Calculated properties

1. Pd₂USe₄ (space group I4₁/a, #88): r²SCAN bulk modulus K 82 GPa
2. Sc5Sb4Se (space group Immm): r²SCAN bulk modulus K 73 GPa
3. Mo₃Al₂B₁₂ (space group Cmmm, #65): r²SCAN bulk modulus K 211 GPa
4. CsZr₃CoAs₂S₂ (space group R-3m, #166): r²SCAN bulk modulus K 89 GPa
5. CuAl₃O₆ (space group P-1, #2): r²SCAN bulk modulus K 240 GPa
6. SnSiSeS (space group P21/m): r2SCAN+rVV10 bulk modulus K 28 GPa
7. Ni₈Cu₃Ga₄Sn₂Ge₂ (space group Pm, #6): r²SCAN bulk modulus K 145 GPa
8. TlSc₂InTe₄ (space group R-3m, #166): r2SCAN+rVV10 bulk modulus K 37 GPa
9. BaNiO₃ (space group P6₃/mmc, #194): r²SCAN bulk modulus K 129 GPa
10. LiRh₂Si₂ (space group P4/mbm, #127): r²SCAN bulk modulus K 180 GPa
11. KTlLa₂Se₄ (space group P2/m, #10): r2SCAN+rVV10 bulk modulus K 39 GPa
12. Ag2MgGeO4 (space group Pc): r²SCAN bulk modulus K 97 GPa
13. MgRh₂Pb₂ (space group P-3m1, #164): r²SCAN bulk modulus K 99 GPa
14. Rb17BaMg9OF35 (space group I4mm): r2SCAN+rVV10 bulk modulus K 54 GPa
15. CaB₂O₄-I: r2SCAN+rVV10 bulk modulus K 88 GPa
16. V₃Co₄Be₇Si (space group Fm-3m, #225): r²SCAN bulk modulus K 193 GPa
17. Pt₂Ti₅N₄ (space group P-3m1, #164): LDA bulk modulus K 281 GPa
18. TlCrS₂ (space group R-3m, #166): r2SCAN+rVV10 bulk modulus K 69 GPa
19. Hf₃Si₂N₆ (space group R-3m, #166): r²SCAN bulk modulus K 273 GPa
20. TaNb2O3 (space group P4/mmm): GGA-PBEsol bulk modulus K 271 GPa
21. RbSnGeSiP₃ (space group C2/m, #12): r2SCAN+rVV10 bulk modulus K 24 GPa
22. GdMgAlO₄ (space group Pnma, #62): r²SCAN bulk modulus K 184 GPa
23. ordered Ba₀.₂₅Sr₀.₇₅Ag (space group Pm, #6): r²SCAN bulk modulus K 29 GPa
24. TaMo3PdHg (space group P2/m): r²SCAN bulk modulus K 195 GPa